Simulation summary

Calculations on AgCuCdSnS4 (I-4) with DFT-PBEsol (remark: without LO-TO splitting) yield a highest phonon wavenumber at q = 0 (without LO–TO splitting) of 330 cm^-1.
With PET-OMat-S (machine-learned potential), we obtain for Y$_{3}$Ru$_{2}$Pt (P4/mmm, tetragonal) a K$_{0}$ of 111 GPa.
With rev-vdW-DF2, we obtain for BaSr2Mg (Fm-3m) (remark: doubtful) a density of states N(E) averaged over approximately E$_{F}$ ± 0.2 eV of 0.898 states/eV per atom and an average Fermi velocity of 3.614 10⁵ m/s.
Calculations on YAlGa (P$\bar{6}$m2, hexagonal) (on the lattice of YAlSi) with DFT-PBEsol (remark: doubtful) yield a c-axis resistivity scaling figure of merit (ρ$_{0λ}$) of 15.83 10⁻¹⁶ Ω m².
Calculations on NbAu2 (Immm) with DFT-PBEsol yield a K$_{0}$ of 203 GPa.
Calculations on NaCdP (P6$_{3}$/mmc, hexagonal) with DFT-PBEsol yield a lowest Γ-point phonon frequency excluding acoustic modes (imaginary reported as negative) of -49.40 cm^-1.
Calculations on Pd$_{5}$In$_{7}$ (I4mm, tetragonal) with hybrid DFT (HSE06) yield a density of states N(E) averaged over approximately E$_{F}$ ± 0.4 eV of 0.301 states/eV per atom.
With PET-OMAD-S (machine-learned potential), we obtain for MgScAu2Si2 (P-6m2) a lowest Γ-point phonon frequency excluding acoustic modes (imaginary reported as negative) of 75.42 cm^-1.
With PBEsol0, we obtain for Be$_{2}$SSe (P$\bar{4}$m2, tetragonal) a calculated band gap of 4.00 eV.
Calculations on RbTaF$_{6}$ (Fm$\bar{3}$m, cubic) (+1% uniaxial strain along [111]) with GW (G₀W₀@r2SCAN) yield a calculated band gap of 11.42 eV.
With PET-OMAD-S (machine-learned potential), we obtain for Pb$_{2}$Ge$_{3}$C (Cm, monoclinic) (on the lattice of Sn2Ge3C) (remark: without LO-TO splitting) a highest phonon wavenumber at q = 0 (without LO–TO splitting) of 645 cm^-1.
With rMS-RPBEl, we obtain for Mg$_{3}$Y$_{2}$Sc (P4/mmm, tetragonal) a mean atomic volume of 26.8 Å3/atom.